formula & case & method & remark & quadrupole coupling constant C_Q of ¹¹⁵In [MHz] & quadrupole asymmetry parameter η \\
\hline
glassy InGaZnO$_{4}$ & In atom (with a share of the trapped electrons; neighbours O at 2.08, 2.10 and 2.36 Å; nearest metal Zn at 2.93 Å; 3.27 Å from the defect) at an O vacancy holding one H (charge -1; as H on metal; the missing O was bonded to 2 In, 1 Ga and 1 Zn; nearest metals Zn at 1.6 Å, Ga at 2.2 Å, In at 2.4 Å, Ga at 3.1 Å and In at 3.3 Å) & HSE06 on r2SCAN geometries & such values missed their lab check, which had only other elements; a learned potential made the glass; metals trap two of the electrons, and in HSE06 such forms are almost never as stable as charge +1 & 487 & 0.48 \\